Crystal, Case, Method, Remark, "Binding energy with respect to atomic O (positive = exothermic binding), q = +1 → +1 [eV]", Energy gained on binding a free oxygen atom when the Fermi level lies at the valence band maximum of silicon [eV]
interface model 3 of SiO2 on Si(001), "Si dangling bond (backed by three Si, a centre of the Pb family) with added O near the interface, 0.9 Å from interface 1 on the Si side", DFT-r2SCAN, "one site in one model; the site was built around H, so may be tight; a lower structure may be missing; the passivant also bonds to other atoms; includes a wider rearrangement of the stack; not checked against measurements", 7.86, 7.71